At the WC level, tetragonal Ge2 La1 Pd1 Zn1 [No. 119] shows an enthalpy of formation of -0.75 eV per atom.
According to PET-OMat-S+D3(BJ) (machine-learned potential), SrSnN2 [I-42d] has an enthalpy of formation of -0.53 eV per atom.
According to r²SCAN, monoclinic Al4 As5 Ga4 P3 [No. 8] has an enthalpy of formation of -0.58 eV per atom.
At the N12 level, tetragonal Ag1 In2 Sc3 [No. 123] shows an enthalpy of formation of -0.36 eV per atom.
According to GGA-PBEsol, orthorhombic Fe1 Mn1 Si8 [No. 65] has an enthalpy of formation of -0.23 eV per atom.
According to PET-OMat-S (machine-learned potential), SbAl3BAs5 [R3m] has an enthalpy of formation of -0.05 eV per atom.
According to DFT-LDA, Y2Sc2SeS3 [Pm] (remark: doubtful: it includes the strain energy of another functional's geometry) has an enthalpy of formation of -2.06 eV per atom.
According to GGA-PBEsol, triclinic As3 Mg2 P1 Pb1 Sn1 [No. 1] has an enthalpy of formation of -0.18 eV per atom.
At the PET-OMat-S (machine-learned potential) level, rhombohedral Ba4 H1 I1 N2 [No. 166] shows an enthalpy of formation of -0.79 eV per atom.
At the SCAN level, LuAlSn [P-6m2] shows an enthalpy of formation of -0.35 eV per atom.
At the vdW-DF-cx level, orthorhombic Mo1 P1 Ti1 [No. 59] (remark: doubtful: it includes the strain energy of another functional's geometry) shows an enthalpy of formation of -0.80 eV per atom.
According to r²SCAN, tetragonal C1 Ge1 La1 Pd1 [No. 129] has an enthalpy of formation of -0.50 eV per atom.
According to r²SCAN, Ni2AuIn [P4/mmm] has an enthalpy of formation of -0.10 eV per atom.
At the BEEF-vdW level, tetragonal Cu3 Sc1 Y2 [No. 123] shows an enthalpy of formation of -0.26 eV per atom.
At the HSE level, cubic magnesium peroxide [No. 205] (remark: doubtful: it includes the strain energy of another functional's geometry) shows an enthalpy of formation of -1.78 eV per atom. Measurements on MgO2 (Pa-3) find a formation enthalpy of -148.9 kcal/mol (298 K).
According to DFT-LDA, orthorhombic In1 N6 Sc5 [No. 47] (remark: doubtful: it includes the strain energy of another functional's geometry) has an enthalpy of formation of -1.92 eV per atom.